Simulation summary

formula & system & method & remark & fluorine binding energy with respect to interstitial F 5.4 Å into amorphous SiO₂ (positive = bound), Fermi level at the valence-band maximum of amorphous InGaZnO₄ [eV] & binding energy versus interstitial F 5.4 Å into amorphous SiO₂, positive if bound, EF at the center of the a-InGaZnO₄ band gap [eV] & EB, positive when bound, relative to interstitial F 5.4 Å deep in amorphous SiO₂, EF = E_CBM of amorphous InGaZnO₄ [eV] \\
\hline
model 2 of the a-SiO₂/a-InGaZnO₄ interface with a nearby O vacancy and added F & 0.5 Å into the amorphous InGaZnO4 from interface 1 & HSE06 & one site in one model; includes a wider rearrangement of the stack; a lower structure may be missing; not checked against measurements & 1.78 & 3.09 & 3.75 \\